compound & symmetry & case & method & remark & result & measured \\
\hline
hexagonal Rh$_{3}$Sn & P6$_{3}$/mmc, No. 194 & on the lattice of Ni3Sn & AM05 & doubtful & average DOS within approximately ±0.2 eV of the Fermi level 0.680 states/eV per atom & - \\
tetragonal TaIrCu$_{2}$ & I4/mmm, No. 139 & - & HLE17 & - & average DOS within approximately ±0.2 eV of the Fermi level 0.614 states/eV per atom; mean Fermi velocity ⟨v$_{F}$⟩ 4.025 10⁵ m/s & - \\
rhombohedral Gd$_{3}$GaO$_{6}$ & R3, No. 146 & - & HSE06 & - & magnetization M 2.10 μB per atom & - \\
orthorhombic Ti$_{4}$Co$_{3}$Cu & Pmmm, No. 47 & - & LDA & - & average DOS within approximately ±0.2 eV of the Fermi level 1.204 states/eV per atom; maximum spin magnetic moment on a single atom 0.000 μB & - \\
monoclinic Ti$_{2}$MoC & C2/m, No. 12 & - & PBEsol & - & incompressibility 199 GPa & - \\
BaAl2TiO6 & R-3 & - & DD-r²SCANH & - & calculated VBM–CBM gap 6.64 eV & - \\
triclinic ordered CaAs$_{0.25}$P$_{2.75}$ & P1, No. 1 & +2% biaxial strain in the (100) plane & r²SCAN & - & total (electronic + ionic) dielectric constant 18.2 & - \\
tetragonal Zr$_{4}$AuIn$_{3}$ & P4/mmm, No. 123 & - & SevenNet-l3i5 (machine-learned potential) & - & volume per atom 21.8 Å^3/atom & - \\
cyclohexasulfur (sulphur) & - & - & rVV10 & - & calculated VBM–CBM gap 1.69 eV & S (native sulfur, Fddd): band gap 2.6 eV (approximate) \\
cubic CoCu$_{7}$ & Fm$\bar{3}$m, No. 225 & - & PBEsol & not the ground state; without LO-TO splitting & top zone-centre optical mode 275 cm-1 & - \\
cubic GaNbO$_{4}$ (gallium orthoniobate) & F$\bar{4}$3m, No. 216 & - & BLYP & doubtful & electron effective mass m* 1.04 m_0 & - \\
orthorhombic TaNbCN & Pmm2, No. 25 & - & HSE06 & - & average DOS within approximately ±0.2 eV of the Fermi level 0.431 states/eV per atom; mean Fermi velocity ⟨v$_{F}$⟩ 4.497 10⁵ m/s & - \\
trigonal SnPb$_{3}$CGe$_{3}$ & P3m1, No. 156 & - & r²SCAN & without LO-TO splitting & top zone-centre optical mode 454 cm-1 & - \\
orthorhombic SrCaAg$_{2}$Zn$_{2}$Si$_{4}$ & C222, No. 21 & - & HSE06 & - & volume per atom 19.2 Å^3/atom & - \\
tetragonal Cu$_{3}$WAs$_{2}$ & P$\bar{4}$m2, No. 115 & on the lattice of CrCu3As2 & MS-B86bl & - & calculated VBM–CBM gap 0.00 eV & - \\
Hf3Pd & P4/mmm & - & PBEsol & - & softest optical mode frequency at q = 0 (negative if unstable) 94.06 cm-1; e-ph resistivity at 300 K (I ∥ ab) 35.04 micro-ohm cm; c-axis resistivity due to electron-phonon scattering at 300 K 37.82 micro-ohm cm; total EPC strength λ 0.523; conduction-electron mean free path at 300 K 3.714 nm & - \\